Computed values

According to r2SCAN+rVV10, CaLa2SbN (P4/mmm) has an E_f of -1.24 eV/atom.
At the r2SCAN level, Fr2In3 (I4/mmm) shows an E_f of -0.26 eV/atom.
At the r2SCAN level, Rb2La2IrO7 (R-3c) shows an E_f of -2.31 eV/atom.
At the r2SCAN+U level, NH4CuCl3 (P-4m2) shows an E_f of -0.66 eV/atom.
At the r2SCAN+rVV10 level, CdAlSbSe (R3m) shows an E_f of -0.51 eV/atom.
According to r2SCAN, ZrNbGe2Sb2 (P4mm) has an E_f of -0.51 eV/atom.
At the r2SCAN level, Ni9CuSn2 (P4/mmm) shows an E_f of -0.04 eV/atom.
According to r2SCAN, CeNiSiH2 (P63/mmc) has an E_f of -0.67 eV/atom.
At the r2SCAN level, Rb2BrF6 (C2/m) shows an E_f of -1.86 eV/atom.
At the r2SCAN level, TlAlW2O8 (P-3m1) shows an E_f of -2.36 eV/atom.
At the r2SCAN level, Y4AgIn (P4/mmm) shows an E_f of -0.31 eV/atom.
According to r2SCAN, Lu3Al2 (P4_2/mnm) has an E_f of -0.36 eV/atom.
At the r2SCAN+U level, K3LiPu2O9 (P-3m1) shows an E_f of -2.25 eV/atom.
At the r2SCAN level, NaLiPdO2 (Imm2) shows an E_f of -1.31 eV/atom.
According to r2SCAN, Sc6PdC4 (Cmcm) has an E_f of -0.62 eV/atom.
According to r2SCAN+U, LiCr2TaO6 (R3) has an E_f of -2.64 eV/atom.
At the r2SCAN level, Cs3Cr2O8H (C2/c) shows an E_f of -2.00 eV/atom.
At the r2SCAN level, Ag6ZnAl2 (C2/c) shows an E_f of -0.01 eV/atom.
At the r2SCAN level, AgCrNpO6 (P-31c) shows an E_f of -2.03 eV/atom.
At the r2SCAN level, La2PuN4 (Pbam) shows an E_f of -1.42 eV/atom.
According to r2SCAN, AgGa5Bi (P4/mmm) has an E_f of 0.15 eV/atom.
According to r2SCAN, Li4Ga3Si3O12Cl (P-43n) has an E_f of -2.55 eV/atom.
At the r2SCAN level, BaPtAl4Ge2 (R-3m) shows an E_f of -0.67 eV/atom.
According to r2SCAN, Fe2VGa (P4/mmm) has an E_f of -0.09 eV/atom.
According to r2SCAN, Ca2Rh3Ge (R-3m) has an E_f of -0.68 eV/atom.
At the r2SCAN level, ZrIrZnAl (F-43m) shows an E_f of -0.73 eV/atom.
At the r2SCAN level, Pd2AuAl (P4/mmm) shows an E_f of -0.59 eV/atom.
At the r2SCAN+rVV10 level, C6H12N4O6 (P2_1/c) shows an E_f of -0.64 eV/atom.
At the r2SCAN level, Hf7N8 (P-1) shows an E_f of -1.91 eV/atom.
At the r2SCAN level, Na2PtH2F8 (C2/m) shows an E_f of -2.11 eV/atom.
According to r2SCAN, Hf3CBi (Cmcm) has an E_f of -0.58 eV/atom.
At the r2SCAN level, V6RhIr (Pm-3) shows an E_f of -0.46 eV/atom.